Calculated properties

r2SCAN ΔSCF on HSE06 geometries predicts that an N atom (bonded to 3 Ga at 1.83 to 1.84 Å; 0.0 Å from the defect's centre; 1.0 Å into the GaN from the interface at the N face (000-1) of GaN) at an N dangling bond (backed by three Ga) (charge -1; 1.0 Å into the GaN from the interface at the N face (000-1) of GaN) in a stack of SiO2 on the polar faces of GaN (remark: atoms' shifts narrowly missed their lab check; one small model of the interface) has a XPS binding-energy shift of N 1s from the same atom's defect-free value of -2.62 eV.

HSE predicts that S incorporated on the O sublattice in monoclinic gallia (charge +1, spin 1/2, on the O site with 3 Ga at a mean 1.91 Å, about C1 symmetry, nucleus: O with 3 Ga at 1.87 to 2.06 Å, 2.54 Å from the atom with the most spin) (remark: this charge is never the stable one) has a ¹⁷O A-tensor eigenvalue of smallest magnitude of -32.2 MHz, a principal component of A(¹⁷O) with the second-largest magnitude of -33.2 MHz, a principal component of A(¹⁷O) with the largest absolute value of -161 MHz and a core-polarization contribution to the ¹⁷O isotropic hyperfine coupling constant of 36.4 MHz.

rev-vdW-DF2 predicts that the chlorine atom adsorbed on the Co/Si termination of CoSi$_{2}$(110) (1.2 Cl/nm², most stable site) has a frequency ν of the softest of the three localized Cl modes with the host held fixed of 107 cm^-1, a Cl vibrational frequency (second highest of three modes, frozen lattice) of 123 cm^-1 and a highest of the three vibrational frequencies of Cl (host atoms fixed) of 249 cm^-1.

binary-encounter-Bethe (BEB) theory on Hartree-Fock orbitals with an ωB97M-V threshold predicts that gaseous Se(SH)2 (name: bis(sulfanyl)selenium) (remark: this method missed its lab check) has a σ$_{max}$ (total electron-impact ionization) of 12.1 Å².

HISS predicts that a near-interface O vacancy with 2 N substituted for 2 O beside it, for amorphous La$_{2}$O$_{3}$ on amorphous SiO$_{2}$ (distance from interface 1 into the amorphous La$_{2}$O$_{3}$: 1.8 Å) (remark: one site in one model; involves a charge at which two N have bonded as N2 or its anion; the defect moves or rebonds away from this site; includes a wider rearrangement of the stack; an unsure charge correction; the same calculation in HSE06 missed its lab check) has a +6/+5 CTL referenced to the VBM of amorphous La$_{2}$O$_{3}$ of 2.51 eV, a +5/+4 CTL referenced to the VBM of amorphous La$_{2}$O$_{3}$ of 3.03 eV, a +4/+2 CTL referenced to the VBM of amorphous La$_{2}$O$_{3}$ of 3.25 eV and a +2/0 CTL referenced to the VBM of amorphous La$_{2}$O$_{3}$ of 4.03 eV.

HSE06 on r2SCAN geometries gives an O atom (neighbours Ga at 1.87 Å (which has 4 O), In at 2.18 Å (5 O), In at 2.26 Å (3 O), In at 2.34 Å (6 O); 2.45 Å from the defect) at an O vacancy (charge 0; the missing O was bonded to 2 In and 1 Ga; nearest metals In at 1.4 Å, Ga at 1.8 Å, In at 2.9 Å, In at 3.3 Å and Zn at 3.5 Å) in amorphous indium gallium zinc oxide with an atomic ratio of In:Ga:Zn = 3:1:1 (remark: such values missed their lab check; a learned potential made the glass; includes a lasting rearrangement of the glass) a NQCC C_Q for ¹⁷O of 2.75 MHz and an asymmetry parameter of the nuclear quadrupole interaction of 0.66.

optB88-vdW//rev-vdW-DF2 predicts that Si$_{2}$H$_{6}$(a) → SiH$_{3}$SiH$_{2}$(a) + H(a) on Si-terminated Mo$_{3}$Si(110) predosed to a coverage of 5.9 I atoms/nm² (surface cell area 1.35 nm²) (remark: the same calculation in rev-vdW-DF2 missed its lab check on clean surfaces' barriers; getting through the layer probably has a higher barrier; it binds differently on the clean surface) has a transition-state energy relative to that on the clean surface, both referenced to the gas phase of 1.57 eV.

rev-vdW-DF2 predicts that RuCl2(CO)3(ads) → RuCl(CO)3(ads) + Cl(ads) on RuAl(100) (Al termination, H precoverage 13.0 nm⁻²) (cell cross-section 1.07 nm^2) (remark: this method missed its lab check on clean surfaces' barriers; the layer rearranges into a higher form than its reference, and a lower one may exist; it may split as it lands) has a forward barrier E$_{a}$,fwd, referenced to the adsorbed reactant of 0.27 eV.

r2SCAN+rVV10 predicts that a substrate-free Hf$_{0.5}$Zr$_{0.5}$O$_{2}$ film 6 cation layers thick, cut parallel to the (010) plane of the antipolar Pbca crystal (indices in the a, b, c = 10.0, 5.2, 5.1 Å setting, Hf/Zr alternating plane by plane, after adsorption of 2 HF per side per 51 Å² cell) (remark: not checked against measurements; sensitive to the arrangement of H; the k-mesh can miss a band edge) has an IE (higher-E$_{vac}$ face) of 7.63 eV, an ionization energy of the surface with the lower vacuum level of 7.55 eV, an E$_{EA}$ on the high-vacuum-level side of the film of 3.33 eV, an E$_{vac}$ − E$_{CBM}$ on the side where the vacuum level is lower of 3.26 eV and a calculated E$_{g}$ (counting any surface states) of 4.29 eV.

PBEsol on HSE06 geometries predicts that a complex of Al at a substitutional site and B at a substitutional site in cubic diamond (carbon) (charge -1, spin 1/2, about C3v symmetry, nucleus: C with 4 C at 1.51 to 1.56 Å, 4.23 Å from the atom with the most spin, mean of 3 alike) has an isotropic HFCC for ¹³C of 2.95 MHz, an anisotropic ¹³C HFC A$_{aniso}$ (A∥ = A$_{iso}$ + 2A_aniso) of 1.29 MHz and an integrated spin magnetization in the atom's Voronoi volume of 0.008 electrons.

HSE gives a normal Si-Si bond near the SiO$_{2}$/Si$_{0.25}$Ge$_{0.75}$(001) interface (relaxed Si$_{0.25}$Ge$_{0.75}$) (1.3 Å into the Si0.25Ge0.75 from interface 2, at a site bonded to 1 Ge + 2 O + 1 Si, Fermi level at the VBM of Si0.25Ge0.75) (remark: one site in one model; not checked against measurements) a formation energy from the neutral site as built, charge 0 of 0.00 eV.

DD-r2SCAN gives a complex of Cl incorporated on the O sublattice and Ta incorporated on the Zr sublattice in monoclinic zirconium oxide (lowest formation energy configuration for each q) (remark: the supercell may bias an open shell's anisotropy; not checked against measurements) a lowest eigenvalue of the elastic dipole tensor in charge state 0 (positive for lattice expansion) of -2.9 eV, a middle principal value of the elastic dipole tensor P$_{ij}$ at q = 0 (positive = expands the crystal) of 3.0 eV and an elastic dipole tensor, max. principal value (q = 0, > 0 for expansion) of 17.8 eV.

r2SCAN+rVV10//rev-vdW-DF2 predicts that SiH$_{3}$CH$_{3}$(a) → SiH$_{2}$CH$_{3}$(a) + H(a) on Si-terminated NiSi$_{2}$(111) predosed to a coverage of 15.6 Ni atoms/nm² (surface cell area 1.15 nm²) (remark: the same calculation in rev-vdW-DF2 missed its lab check on clean surfaces' barriers; it binds differently on the clean surface; the top lies below the separated reactants or products) has a transition-state energy relative to that on the clean surface, both referenced to the gas phase of -2.37 eV.

HSE gives C on Si's site next to interstitial N in diamond cubic Si in Fd-3m (net spin 0 μB at charge +1 and 1 μB at charge 0) a (+/0) thermodynamic transition level above the valence band edge of 0.44 eV and a (+/0) thermodynamic transition level below the conduction band edge of 0.70 eV.

RPBE on r2SCAN geometries predicts that vacancy-mediated migration of W in tantalum diboride (TaB$_{2}$) in #191 (Ta-site substitutional–vacancy pair, vacancy also on the Ta site) (remark: not checked against measurements; activation energies built on it missed their lab check) has a migration barrier within the (001) plane of 5.45 eV, an upper bound on the 3D migration barrier of 7.72 eV and a maximum saddle-point energy of the dopant-moving jumps, with the lowest dopant–vacancy pair as zero of 4.97 eV.

TASK predicts that a Si vacancy near the Al$_{2}$O$_{3}$/4H-SiC(0001) interface (Al$_{2}$O$_{3}$ on Si-face 4H-SiC(0001), interface 1, 5.9 Å deep in the 4H-SiC, site with 4 C neighbours) (remark: one site in one model; the same calculation in HSE06 missed its lab check) has a (-1/-2) charge transition level above the VBM of 4H-SiC of 2.00 eV, a (-2/-3) charge transition level above the VBM of 4H-SiC of 2.34 eV and a (-3/-4) charge transition level above the VBM of 4H-SiC of 2.84 eV.